Computed values

We ran PET-OMAD-S+D3(BJ) (machine-learned potential) on W4S5Se3 (Pm, monoclinic) (Pm site ordering, fraction of unlike pairs = 18%) and found that its total energy with respect to the Pm configuration with 25% unlike-atom pairs is 3.315 meV per atom.